Simulation summary

With DFT (r2SCAN), we obtain for Ta3Fe5B2 (space group P4/mbm) an electric field gradient V_zz at B of -0.31 ×10²¹ V/m², an EFG asymmetry parameter η at the B site of 0.24, a magnitude of the B quadrupole coupling constant of 0.301 MHz and a highest-frequency B NQR line of 0.152 MHz. Calculations on monoclinic Y₂IrCu₂ (space group C2/c, monoclinic) with DFT (r2SCAN) yield an electric field gradient V_zz at Y of -4.56 ×10²¹ V/m², an EFG asymmetry parameter η at the Y site of 0.95, an electric field gradient V_zz at Cu of 5.42 ×10²¹ V/m², an EFG asymmetry parameter η at the Cu site of 0.89, a magnitude of the Cu quadrupole coupling constant of 28.8 MHz and a highest-frequency Cu NQR line of 16.2 MHz. Calculations on FeGa2S4 (space group P-3m1) with r2SCAN+rVV10 yield an electric field gradient V_zz at Fe of -15.3 ×10²¹ V/m², an EFG asymmetry parameter η at the Fe site of 0.25, an electric field gradient V_zz at Ga of -6.80 ×10²¹ V/m², an EFG asymmetry parameter η at the Ga site of 0.05, a magnitude of the Ga quadrupole coupling constant of 28.1 MHz and a highest-frequency Ga NQR line of 14.1 MHz. With r2SCAN+rVV10, we obtain for monoclinic NaIrCl₄ (space group C2/m, monoclinic) an electric field gradient V_zz at Na of 1.18 ×10²¹ V/m², an EFG asymmetry parameter η at the Na site of 0.73, a magnitude of the Na quadrupole coupling constant of 2.97 MHz and a highest-frequency Na NQR line of 1.61 MHz.